Computed values

Crystal & Space group & Method & Remark & Result \\
\hline
MnPt4 & I4/m & HSE06 hybrid DFT & not the ground state & elastic constant C13 185.9 GPa; elastic constant C33 297.8 GPa; elastic constant C44 106.6 GPa; largest spin moment on one atom 4.381 μB; Poisson's ratio (Hill average) 0.338; longitudinal speed of sound in a polycrystal 4.250 km/s \\
RbSrAs & P4/nmm & DFT (PBEsol) & - & elastic constant C13 14.57 GPa; elastic constant C33 32.60 GPa; elastic constant C44 3.38 GPa; Poisson's ratio (Hill average) 0.325; longitudinal speed of sound in a polycrystal 2.837 km/s; transverse speed of sound in a polycrystal 1.444 km/s \\
Ga2BP3 & P3m1 & DFT-LDA & - & elastic constant C13 51.93 GPa; elastic constant C33 251.7 GPa; elastic constant C44 61.97 GPa; Poisson's ratio (Hill average) 0.235; Vickers hardness (empirical estimate) 10.33 GPa; longitudinal speed of sound in a polycrystal 7.009 km/s \\
TaRhCu2 & I-4m2 & DFT (PBEsol) & - & elastic constant C13 179.2 GPa; elastic constant C33 344.1 GPa; elastic constant C44 91.27 GPa; Drude plasma energy (mean over directions) 2.611 eV; Drude plasma energy (in the basal plane) 3.034 eV; Drude plasma energy (along c) 1.427 eV \\
ScSi2NbO8 & I-4m2 & DFT (PBEsol) & - & elastic constant C13 151.6 GPa; elastic constant C33 474.9 GPa; elastic constant C44 106.7 GPa; Poisson's ratio (Hill average) 0.295; longitudinal speed of sound in a polycrystal 9.250 km/s; transverse speed of sound in a polycrystal 4.986 km/s \\
InAl6P6As & R3m & DFT (PBEsol) & - & elastic constant C13 44.42 GPa; elastic constant C33 156.5 GPa; elastic constant C44 37.15 GPa; Poisson's ratio (Hill average) 0.278; Vickers hardness (empirical estimate) 6.391 GPa; longitudinal speed of sound in a polycrystal 6.809 km/s \\
ordered AlAs0.25Sb0.75 & P3m1 & DFT-LDA & - & elastic constant C13 28.90 GPa; elastic constant C33 126.3 GPa; elastic constant C44 26.57 GPa; Poisson's ratio (Hill average) 0.266; Vickers hardness (empirical estimate) 4.991 GPa; longitudinal speed of sound in a polycrystal 4.941 km/s \\
Ti2NiAu & P4mm & DFT-LDA & - & elastic constant C13 155.9 GPa; elastic constant C33 242.8 GPa; elastic constant C44 106.4 GPa; Poisson's ratio (Hill average) 0.325; longitudinal speed of sound in a polycrystal 5.265 km/s; transverse speed of sound in a polycrystal 2.679 km/s \\
Hf2NbGe & P4/mmm & DFT (PBEsol) & - & elastic constant C13 96.05 GPa; elastic constant C33 226.3 GPa; elastic constant C44 73.30 GPa; Drude plasma energy (mean over directions) 4.279 eV; Drude plasma energy (in the basal plane) 4.536 eV; resistivity times mean free path, ρλ (mean over directions) 11.77 10⁻¹⁶ Ω m² \\
copper(I) nitrate & R-3c & DFT (PBEsol) & - & elastic constant C13 59.29 GPa; elastic constant C33 102.5 GPa; elastic constant C44 18.35 GPa; Poisson's ratio (Hill average) 0.374; longitudinal speed of sound in a polycrystal 5.250 km/s; transverse speed of sound in a polycrystal 2.356 km/s \\
InRhTe2 & R-3m & DFT (PBEsol) & - & elastic constant C13 32.60 GPa; elastic constant C33 62.39 GPa; elastic constant C44 0.93 GPa; Drude plasma energy (mean over directions) 3.922 eV; Drude plasma energy (in the basal plane) 4.671 eV; Drude plasma energy (along c) 1.588 eV \\
SnZnSe2 & R3m & rev-vdW-DF2 & - & elastic constant C13 9.39 GPa; elastic constant C33 29.14 GPa; elastic constant C44 7.21 GPa; Poisson's ratio (Hill average) 0.272 \\